Ti₆RhGa [Pmna, orthorhombic]; DFT (r2SCAN); mean atomic volume 16 Å^3/atom
Si₁₅C₁₂N₄ [I-43m, cubic]; DFT (r2SCAN); magnetization M 0.0 μB per atom
TlIn6O9F3 [P1], F vacancy; a hydrogen-like model (on r2SCAN's band mass) (remark: a hydrogen-like estimate); DD-RSH-CAM donor ionization energy 0.01 eV; distance of the deepest charge transition level from the closer band edge, calculated with DD-RSH-CAM 0.01 eV
Mg₄NbV₃F₁₆ [Immm, orthorhombic]; r2SCAN+U; mean atomic volume 12 Å^3/atom
Ga8O11F2 [C2/m]; r2SCAN+rVV10; density 5.80 g/cm³; signed distance to the hull of all other phases (positive above) 22 meV/atom; crystal binding energy relative to isolated atoms 4.92 eV/atom
SrCaTiO₄ [P4/nmm, tetragonal]; DFT (r2SCAN); density 4.38 g/cm³; crystal binding energy relative to isolated atoms 6.19 eV/atom
Ba₃Ag₈ [Immm, orthorhombic]; DFT (r2SCAN); magnetization M 0.0 μB per atom
NaBaSb [P-62m, hexagonal]; DFT (r2SCAN); shear modulus μ 20 GPa; modulus of elasticity 48 GPa